Calculated properties

- NiAg8In5 (Amm2), -0.5% biaxial strain in the (001) plane: PET-OMAD-S (machine-learned potential) ΔE vs. the undeformed cell 0.308 meV per atom, ⟨σ_∥⟩ (tension positive) -0.556 GPa